Simulation summary

Gd3AlO6 [No. 36] by DFT-r2SCAN → mean on-site interatomic force constant (IFC) for Gd 232 N/m, mean on-site interatomic force constant (IFC) for Al 433 N/m, mean on-site interatomic force constant (IFC) for O 190 N/m
Cs2UBr6 [No. 225] by r²SCAN+U → mean on-site interatomic force constant (IFC) for Cs 13 N/m, mean on-site interatomic force constant (IFC) for U 220 N/m, mean on-site interatomic force constant (IFC) for Br 50 N/m
MgCdTe2 [No. 31] by r²SCAN+rVV10 → mean on-site interatomic force constant (IFC) for Mg 80 N/m, mean on-site interatomic force constant (IFC) for Cd 77 N/m, mean on-site interatomic force constant (IFC) for Te 99 N/m
La3AlVSe7 [No. 173] by r²SCAN+rVV10 → mean on-site interatomic force constant (IFC) for La 107 N/m, mean on-site interatomic force constant (IFC) for Al 181 N/m, mean on-site interatomic force constant (IFC) for V 116 N/m, mean on-site interatomic force constant (IFC) for Se 107 N/m
CoMnV4O12 [No. 1] by r²SCAN+U → mean on-site interatomic force constant (IFC) for Co 143 N/m, mean on-site interatomic force constant (IFC) for Mn 137 N/m, mean on-site interatomic force constant (IFC) for V 748 N/m, mean on-site interatomic force constant (IFC) for O 247 N/m
Cr2MoO6 [No. 136] by r²SCAN+U → mean on-site interatomic force constant (IFC) for Cr 333 N/m, mean on-site interatomic force constant (IFC) for Mo 487 N/m, mean on-site interatomic force constant (IFC) for O 237 N/m
HgCo(SCN)4 [I-4] by DFT-r2SCAN → mean on-site interatomic force constant (IFC) for Hg 69 N/m, mean on-site interatomic force constant (IFC) for Co 233 N/m, mean on-site interatomic force constant (IFC) for C 769 N/m, mean on-site interatomic force constant (IFC) for N 653 N/m, mean on-site interatomic force constant (IFC) for S 219 N/m
Cm6HfO12 [No. 148] by DFT-r2SCAN → averaged Cm onsite IFC 217 N/m, mean on-site interatomic force constant (IFC) for Hf 288 N/m, mean on-site interatomic force constant (IFC) for O 129 N/m
GeIrSe [No. 4] by DFT-r2SCAN → mean on-site interatomic force constant (IFC) for Ge 192 N/m, mean on-site interatomic force constant (IFC) for Ir 296 N/m, mean on-site interatomic force constant (IFC) for Se 207 N/m
KCr5S8 [C2/m] by DFT-r2SCAN → mean on-site interatomic force constant (IFC) for K 18 N/m, mean on-site interatomic force constant (IFC) for Cr 182 N/m, mean on-site interatomic force constant (IFC) for S 146 N/m
Mg2Rh5GaB2 [No. 127] by DFT-r2SCAN → mean on-site interatomic force constant (IFC) for Mg 93 N/m, mean on-site interatomic force constant (IFC) for Rh 208 N/m, mean on-site interatomic force constant (IFC) for Ga 159 N/m, mean on-site interatomic force constant (IFC) for B 153 N/m
BaGe7P12 [R-3] by DFT-r2SCAN → mean on-site interatomic force constant (IFC) for Ba 28 N/m, mean on-site interatomic force constant (IFC) for Ge 204 N/m, mean on-site interatomic force constant (IFC) for P 176 N/m
CaAgTeF [P4/nmm] by DFT-r2SCAN → mean on-site interatomic force constant (IFC) for Ag 46 N/m, mean on-site interatomic force constant (IFC) for Ca 71 N/m, mean on-site interatomic force constant (IFC) for Te 84 N/m, mean on-site interatomic force constant (IFC) for F 63 N/m
ZrSe [No. 62] by DFT-r2SCAN → mean on-site interatomic force constant (IFC) for Zr 158 N/m, mean on-site interatomic force constant (IFC) for Se 142 N/m
Al3O3(PO4) [No. 160] by DFT-r2SCAN → mean on-site interatomic force constant (IFC) for Al 366 N/m, mean on-site interatomic force constant (IFC) for P 1104 N/m, mean on-site interatomic force constant (IFC) for O 367 N/m
rhombohedral CaUO4 by DFT-r2SCAN → mean on-site interatomic force constant (IFC) for Ca 119 N/m, mean on-site interatomic force constant (IFC) for U 551 N/m, mean on-site interatomic force constant (IFC) for O 183 N/m